DFT results

formula	symmetry	case	theory	remark	result
V₅Zr₄	No. 139	spin-paired calculation	HSEsol	-	calculated electronic band gap 0.00 eV
AlCo₄GaNb₂	No. 123	P4/mmm ordered phase, 100% dissimilar pairs	DFT (PBEsol)	-	net spin moment 0.50 μB/atom
Sr2LaTaO6	C2/m	-	MACE-MPA-0 (machine-learned potential)	-	V/N 15.6 Å^3/atom
KTlInTiCl6	R3	-1% biaxial strain in the (11-20) plane	hybrid DFT (HSE06)	-	length of lattice vector c 17.31 Å; density 3.350 g cm⁻³; mean nearest-neighbor separation 2.655 Å; minimum distance from K to its nearest neighbors 3.183 Å; maximum first-shell K–neighbour separation r_max 3.306 Å; (112̄0) out-of-plane strain 1.010 %
CrCs₂F₆Li	No. 164	-	SevenNet-l3i5 (machine-learned potential)	-	V/N 18.2 Å^3/atom
Hg₅MgS₃Se₃	No. 156	-	N12	-	V/N 27.0 Å^3/atom
As₄IrRh₃Ti₄	No. 215	at the lattice parameters of Hf₄IrRh₃As₄	DFT-LDA	-	reciprocal of the direction-averaged inverse hole effective mass 0.500 m_0
CaSnSb2O8	C2/m	on the lattice of CaSnAs2O8	DFT (r2SCAN)	-	calculated lowest direct bandgap 1.980 eV
Nb3VO8	Pmmm	-	DFT (PBEsol)	-	net spin moment 0.19 μB/atom
Al₆CoCu₂Ru	No. 156	-	hybrid DFT (HSE06)	-	lowest optical phonon frequency at Γ (imaginary shown as negative) 99.82 cm^-1
Ba₂O₇Os₂	No. 227	-	DFT (PBEsol)	-	V/N 13.8 Å^3/atom
Ag₂BaMgO₈P₂	No. 147	-	DFT (PBEsol)	-	elastic stiffness c33 121.3 GPa; elastic stiffness c44 38.19 GPa; Poisson's ratio (Voigt–Reuss–Hill average) 0.311; polycrystalline P-wave velocity 5.350 km s⁻¹; vt (polycrystal) 2.800 km s⁻¹; Debye characteristic temperature from elastic data 402.6 K
AsLi₃SSe₃	No. 8	-	PET-OMat-S (machine-learned potential)	-	lowest optical phonon frequency at Γ (imaginary shown as negative) 57.22 cm^-1
NbRu2Cu	P4/mmm	-	optB88-vdW	doubtful: it includes the strain energy of another functional's geometry	enthalpy of formation -0.08 eV/atom
In₇La₄Li₂MgPt₂	No. 1	(001) in-plane biaxial strain of -0.5%	DFT (r2SCAN)	-	cell parameter a 5.931 Å; b lattice parameter 8.790 Å; length of lattice vector c 8.830 Å; density 7.719 g cm⁻³; mean nearest-neighbor separation 2.876 Å; minimum distance from Li to its nearest neighbors 2.763 Å
Ga₂NSc₆	No. 225	-	hybrid DFT (HSE06)	-	lowest optical phonon frequency at Γ (imaginary shown as negative) 84.61 cm^-1
Al₅As₂NSb₂	No. 160	-	DFT (r2SCAN)	-	density of states N(E) averaged over approximately EF ± 0.2 eV 0.090 states/eV per atom
Zr6In2N	P4/mmm	-	PET-OMat-S (machine-learned potential)	without LO-TO splitting	maximum zone-center phonon frequency (no LO-TO splitting) 503 cm^-1
GeSi₅Sn₆	No. 156	(112̄0) in-plane biaxial strain of -1.5%	DFT (r2SCAN)	-	strain energy 4.770 meV atom⁻¹; average in-plane stress (tensile positive) -1.927 GPa
ScCuTe2	R-3m	-	MACE-MPA-0 (machine-learned potential)	-	lowest optical phonon frequency at Γ (imaginary shown as negative) -49.54 cm^-1
Ag₂Al₄CoTa	No. 123	-	DFT (PBEsol)	-	density 7.702 g cm⁻³; mean nearest-neighbor separation 2.725 Å; cell parameter a 3.908 Å; length of lattice vector c 7.955 Å; average distance from the Ag site to its 12 nearest neighbors 2.832 Å
NbVO5	P4/nmm	-	DFT (PBEsol)	-	V/N 13.2 Å^3/atom
V2Sn3S6Se4	P3m1	+3% uniaxial strain along [11-20], other dimensions held	r2SCAN+D3(BJ)	-	mean nearest-neighbor separation 2.488 Å; minimum distance from Se to its nearest neighbors 2.538 Å; maximum first-shell Se–neighbour separation r_max 2.692 Å
Cu₆NbPS₈	No. 115	-	SevenNet-l3i5 (machine-learned potential)	-	arithmetic mean of the Voigt and Reuss shear moduli 12.24 GPa; E_Hill 32.13 GPa; elastic stiffness c11 46.44 GPa; elastic stiffness c12 24.75 GPa; elastic stiffness c13 17.65 GPa; elastic stiffness c33 44.88 GPa
Fe₄MnNi₁₅	No. 123	-	DFT (r2SCAN)	-	V/N 10.9 Å^3/atom
CdF₆MnPb	No. 149	at the lattice parameters of PbMnZnF₆	DFT (PBEsol)	-	net spin moment 0.56 μB/atom
NbP₂	No. 12	(001) in-plane biaxial strain of +3%	optB88-vdW	-	strain energy 23.89 meV atom⁻¹; average in-plane stress (tensile positive) 7.603 GPa
Cd₄Se₃Te	No. 8	(100) in-plane biaxial strain of +2.4%	HSE06@PBE	-	calculated electronic band gap 1.11 eV
La₄OPTe₂	No. 10	-	DFT (r2SCAN)	-	average distance from the O site to its 6 nearest neighbors 2.760 Å
Al₂CoMn	No. 123	-	DFT (PBEsol)	-	V/N 11.8 Å^3/atom
ZrRu2Sn	Fm-3m	-	MS-B86bl	doubtful: the gap is so narrow that the bands may be crossed or inverted	calculated lowest direct bandgap 0.175 eV
zircon-type AsO₄Yb	-	uniaxially strained by +1.5% along [001]	DFT (PBEsol)	-	electron effective mass 0.41 m_0